First-principles data

Crystal  Symmetry  Case  experimental value  Method  Remark  Result
Ga2PAs  Cm, #8  biaxial ε∥ = +2%, (010) plane  GaP0.5As0.5 (alloy, F-43m): smallest direct gap 2.04 eV (polycrystal, 1e+17 carriers per cm³, 300 K, electroreflectance)  GGA-PBEsol  -  calculated direct band gap 0.659 eV
Bi3Sb2S2  C2/m, #12  -  -  DFT-LDA  doubtful: it includes the strain energy of another functional's geometry  formation energy per atom -0.13 eV per atom
Ba2ZrSnO6  P4/mmm, #123  -  -  r²SCAN  -  V/N 14.5 Å3/atom
Cu2ZnSnSSe3  P1  -1.5% uniaxial strain along [001]  -  PET-MAD-S 1.6+D3(BJ) (machine-learned potential)  -  V/N 21.8 Å3/atom
LuNi5  P6/mmm, #191  uniaxial [0001] strain of +1%  -  HSE  doubtful: the run may have ended in a false, metastable or unconverged electronic or spin state  N(E) within ~0.2 eV of EF 0.351 states/eV per atom; spin polarization around the Fermi energy -34.49 %; largest atomic spin magnetic moment 0.841 μ_B
CoIrAl  F-43m  -  -  r²SCAN  -  V/N 15.9 Å3/atom
In8B2AsPSb8  C222  -  -  HSE  -  calculated Eg 0.00 eV
In2Ga2Al3As7  R3m, #160  -  -  GGA-PBEsol  -  calculated direct band gap 0.161 eV